(0001) face of bare ruthenium, ordered monolayer of the sulfonic acid C18H38O3S (R-SO3H → RSO3* + ½ H2, R = octadecyl), grafting density 4.54 molecules/nm², 2 per simulation cell / BEEF-vdW on rev-vdW-DF2 geometries (remark: not checked against measurements) / ΔE_rxn per molecule (vs uncoated surface + gas, negative if favourable) -2.34 eV / work function Φ of the uncoated substrate 5.23 eV
silanol-terminated alpha-quartz SiO2(0001) (9.7 OH nm⁻², all geminal), ordered monolayer of the silanetriol C4H12O3Si (O-H* + R-Si(OH)3 → O-Si(OH)2R* + H2O, R = butyl), grafting density 4.87 molecules/nm², 1 per simulation cell / r2SCAN+rVV10 on rev-vdW-DF2 geometries (remark: not checked against measurements; the silanes aren't cross-linked; includes a rearrangement of the surface) / ΔE_rxn per molecule (vs uncoated surface + gas, negative if favourable) -0.81 eV
clean (101) facet of anatase-phase TiO2, ordered monolayer of the thiol C12H10S (R-SH → RS* + H*, R = biphenyl-4-yl, H* on a surface anion), grafting density 5.17 molecules/nm², 2 per simulation cell / BEEF-vdW on rev-vdW-DF2 geometries (remark: not checked against measurements) / ΔE_rxn per molecule (vs uncoated surface + gas, negative if favourable) -0.07 eV
(111) face of bare copper, ordered monolayer of the alcohol C12H26O (R-OH → RO* + ½ H2, R = dodecyl), grafting density 3.64 molecules/nm², 1 per simulation cell / rev-vdW-DF2 (remark: not checked against measurements) / ΔE_rxn per molecule (vs uncoated surface + gas, negative if favourable) -1.18 eV / reaction energy per unit area relative to the uncoated surface and gas-phase molecules (negative = favorable) -4.3 eV/nm² / work function Φ of the uncoated substrate 5.07 eV
bare Mo(110), ordered monolayer of the thiol C12H26S (R-SH → RS* + ½ H2, R = dodecyl), 3.58 molecules per nm², 1 per cell / BEEF-vdW on rev-vdW-DF2 geometries (remark: not checked against measurements) / ΔE_rxn per molecule (vs uncoated surface + gas, negative if favourable) -3.05 eV / work function Φ of the uncoated substrate 4.79 eV
(2×1) phase of H on Si(100) with all dimers doubly occupied (one H per dimer atom), ordered monolayer of the alkene C14H28 (Si-H* + R-CH=CH2 → Si-CH2CH2R*, R = dodecyl), grafting density 3.38 molecules/nm², 2 per simulation cell / BEEF-vdW on rev-vdW-DF2 geometries (remark: not checked against measurements) / ΔE_rxn per molecule (vs uncoated surface + gas, negative if favourable) -1.77 eV
clean alpha-Al2O3 (0001), ordered monolayer of the alcohol C12H26O (R-OH → RO* + H*, R = dodecyl, H* on a surface anion), grafting density 2.56 molecules/nm², 1 per simulation cell / rev-vdW-DF2 (remark: not checked against measurements) / ΔE_rxn per molecule (vs uncoated surface + gas, negative if favourable) -2.56 eV / reaction energy per unit area relative to the uncoated surface and gas-phase molecules (negative = favorable) -6.5 eV/nm²
HfO2(001) (monoclinic, clean surface), ordered monolayer of the thiol C18H38S (R-SH → RS* + H*, R = octadecyl, H* on a surface anion), grafting density 3.79 molecules/nm², 1 per simulation cell / r2SCAN+rVV10 on rev-vdW-DF2 geometries (remark: not checked against measurements) / ΔE_rxn per molecule (vs uncoated surface + gas, negative if favourable) -3.30 eV
uncoated GaN(10-10) substrate, ordered monolayer of the thiol C12H26S (R-SH → RS* + H*, R = dodecyl, H* on a surface anion), grafting density 3.04 molecules/nm², 1 per simulation cell / BEEF-vdW on rev-vdW-DF2 geometries (remark: not checked against measurements) / ΔE_rxn per molecule (vs uncoated surface + gas, negative if favourable) -3.20 eV
WO3(001) (monoclinic, clean surface), ordered monolayer of the carboxylic acid C12H24O3 (R-COOH → RCOO* + H*, R = 11-hydroxyundecyl, H* on a surface anion), grafting density 1.84 molecules/nm², 1 per simulation cell / optB88-vdW on rev-vdW-DF2 geometries (remark: not checked against measurements; protons moved, so the layer isn't quite the equation's product) / ΔE_rxn per molecule (vs uncoated surface + gas, negative if favourable) -2.55 eV
(110) face of bare tungsten, ordered monolayer of the thiol C6H6S (R-SH → RS* + ½ H2, R = phenyl), grafting density 4.04 molecules/nm², 2 per simulation cell / BEEF-vdW on rev-vdW-DF2 geometries (remark: not checked against measurements) / ΔE_rxn per molecule (vs uncoated surface + gas, negative if favourable) -2.34 eV / work function Φ of the uncoated substrate 5.07 eV
ZrO2(-111) (monoclinic, clean surface), ordered monolayer of the alcohol C12H26O (R-OH → RO* + H*, R = dodecyl, H* on a surface anion), grafting density 4.51 molecules/nm², 2 per simulation cell / optB88-vdW on rev-vdW-DF2 geometries (remark: not checked against measurements; protons moved, so the layer isn't quite the equation's product) / ΔE_rxn per molecule (vs uncoated surface + gas, negative if favourable) -2.67 eV
(111) face of bare gold, ordered monolayer of the thiol C12H26S (R-SH → RS* + ½ H2, R = dodecyl), grafting density 3.92 molecules/nm², 2 per simulation cell / optB88-vdW on rev-vdW-DF2 geometries (remark: not checked against measurements; without the metal adatoms that real thiolates bind; without the herringbone reconstruction) / ΔE_rxn per molecule (vs uncoated surface + gas, negative if favourable) -1.84 eV
(111) face of bare silver, ordered monolayer of the carboxylic acid C9H18O2 (R-COOH → RCOO* + ½ H2, R = octyl), grafting density 5.56 molecules/nm², 2 per simulation cell / BEEF-vdW on rev-vdW-DF2 geometries (remark: not checked against measurements) / ΔE_rxn per molecule (vs uncoated surface + gas, negative if favourable) -0.40 eV / work function Φ of the uncoated substrate 4.65 eV
uncoated Cu2O(111) substrate, ordered monolayer of the sulfonic acid C6H6O3S (R-SO3H → RSO3* + H*, R = phenyl, H* on a surface anion), grafting density 4.84 molecules/nm², 3 per simulation cell / rev-vdW-DF2 (remark: not checked against measurements; a non-stoichiometric surface may be more stable; not every molecule is bonded to the surface; protons moved, so the layer isn't quite the equation's product; includes a rearrangement of the surface) / ΔE_rxn per molecule (vs uncoated surface + gas, negative if favourable) -1.75 eV / reaction energy per unit area relative to the uncoated surface and gas-phase molecules (negative = favorable) -8.5 eV/nm²
(0001) face of bare cobalt, ordered monolayer of the phosphonic acid C4H11O3P (R-PO(OH)2 → RPO3* + H2, R = butyl), grafting density 3.17 molecules/nm², 1 per simulation cell / rev-vdW-DF2 (remark: not checked against measurements) / ΔE_rxn per molecule (vs uncoated surface + gas, negative if favourable) -1.60 eV / reaction energy per unit area relative to the uncoated surface and gas-phase molecules (negative = favorable) -5.1 eV/nm² / work function Φ of the uncoated substrate 5.23 eV